DFT results

formula; space group; method; result
La4NiCo3O12; P-1; r2SCAN+U; "occupation n_3d per Co atom 6.9; band center ε_3d − E_VBM of occupied Co states -3.88 eV; occupation n_2p per O atom 4.9; band center ε_2p − E_VBM of occupied O states -2.81 eV"
NiPt15Zn4; P4/mmm; r²SCAN; "occupation n_3d per Ni atom 8.7; barycentre of the filled part of the Ni 3d band referenced to the Fermi energy -1.97 eV; occupation n_5d per Pt atom 9.0; barycentre of the filled part of the Pt 5d band referenced to the Fermi energy -3.42 eV; occupation n_3d per Zn atom 10; barycentre of the filled part of the Zn 3d band referenced to the Fermi energy -7.17 eV"
C10H16N6S; P-1; r2SCAN+rVV10; "occupation n_2p per C atom 2.6; band center ε_2p − E_VBM of occupied C states -5.78 eV; occupation n_1s per H atom 0.6; band center ε_1s − E_VBM of occupied H states -5.79 eV; occupation n_2p per N atom 3.4; band center ε_2p − E_VBM of occupied N states -4.96 eV"
Ca6Bi3As; P21/c; r2SCAN+rVV10; "occupation n_6s per Bi atom 1.8; band center ε_6s − E_VBM of occupied Bi states -9.80 eV; occupation n_6p per Bi atom 4.9; band center ε_6p − E_VBM of occupied Bi states -1.18 eV; occupation n_4s per As atom 1.8; band center ε_4s − E_VBM of occupied As states -9.80 eV"
Ag6TeS2; C2/c; r²SCAN; "occupation n_3p per S atom 4.9; band center ε_3p − E_VBM of occupied S states -3.39 eV"
SrPdZnSn2; P4/nmm; r²SCAN; "occupation n_4d per Pd atom 9.4; barycentre of the filled part of the Pd 4d band referenced to the Fermi energy -3.38 eV; occupation n_3d per Zn atom 10; barycentre of the filled part of the Zn 3d band referenced to the Fermi energy -7.52 eV; occupation n_5s per Sn atom 1.6; barycentre of the filled part of the Sn 5s band referenced to the Fermi energy -7.49 eV"
TlNbV2O8; Pnma; r²SCAN; "occupation n_3d per V atom 2.9; band center ε_3d − E_VBM of occupied V states -2.97 eV; occupation n_2p per O atom 4.8; band center ε_2p − E_VBM of occupied O states -2.09 eV"
cobalt(II) antimonate; P-31m; r2SCAN+U; "occupation n_3d per Co atom 7.1; band center ε_3d − E_VBM of occupied Co states -2.21 eV; occupation n_5s per Sb atom 0.7; band center ε_5s − E_VBM of occupied Sb states -8.24 eV; occupation n_5p per Sb atom 1.1; band center ε_5p − E_VBM of occupied Sb states -4.83 eV"
RuAsTe; P21/c; r²SCAN; "occupation n_4d per Ru atom 7.4; band center ε_4d − E_VBM of occupied Ru states -2.53 eV; occupation n_4s per As atom 1.7; band center ε_4s − E_VBM of occupied As states -11.06 eV; occupation n_4p per As atom 3.4; band center ε_4p − E_VBM of occupied As states -3.43 eV"
C28H24N6NiO4S4; P-1; r2SCAN+rVV10; "occupation n_2p per C atom 2.5; band center ε_2p − E_VBM of occupied C states -6.33 eV; occupation n_2p per O atom 4.8; band center ε_2p − E_VBM of occupied O states -6.08 eV; occupation n_3p per S atom 4.3; band center ε_3p − E_VBM of occupied S states -3.63 eV"
Cs4GeBr6; R-3c; r2SCAN+rVV10; "occupation n_5p per Cs atom 6.0; band center ε_5p − E_VBM of occupied Cs states -7.25 eV; occupation n_4s per Ge atom 1.9; band center ε_4s − E_VBM of occupied Ge states -5.90 eV; occupation n_4p per Ge atom 1.6; occupation n_4p per Br atom 5.6"
KNpPuBr6; P-31c; r2SCAN+U; "occupation n_5f per Pu atom 5.9; band center ε_5f − E_VBM of occupied Pu states -0.36 eV; occupation n_4p per Br atom 5.4; band center ε_4p − E_VBM of occupied Br states -4.77 eV"